With PBEsol, we obtain for Y2Ga2Se in R-3m (+3% biaxial strain in the (0001) plane) an atomic volume of 22.2 Å^3/atom.
With SevenNet-0 (machine-learned potential), we obtain for HfTi2Zn2Al2 in Cm (ordering with Cm symmetry, 70% of pairs unlike) an atomic volume of 16.5 Å^3/atom.
Calculations on AlB2 in P6/mmm with r²SCAN+rVV10 yield a density of states within about 0.2 eV of the Fermi energy of 0.115 states/eV per atom.
With rev-vdW-DF2, we obtain for VMo2TaTe8 in P3m1 a magnetic moment of 0.07 μB per atom.
Calculations on C8H10N2O6 in P1 (at 4.5 GPa) with evGW0@r²SCAN yield a calculated VBM–CBM gap of 5.22 eV.
Calculations on InAl5P6 in C222 (under biaxial strain of -0.75% in the (001) plane) with GFN1-xTB (tight binding) yield an E(ε) − E(0) of 0.728 meV/atom and a mean in-plane stress (negative in compression) of -0.722 GPa.
With PET-OMat-S (machine-learned potential), we obtain for In2B3AsSb4 in R3m an elastic stiffness constant C44 of 26.85 GPa, a Hill-averaged Poisson ratio of 0.292, a Vickers hardness (empirical model) of 4.602 GPa, a polycrystalline longitudinal elastic wave velocity v_l of 4.205 km/s, a shear sound speed (polycrystalline) of 2.280 km/s and a Debye characteristic temperature from elastic data of 265.0 K.
Calculations on Ti2Nb3Cu5 in P4/mmm with PBEsol yield a minimum optical phonon frequency ω_min at the Γ point (imaginary modes negative) of 57.97 1/cm.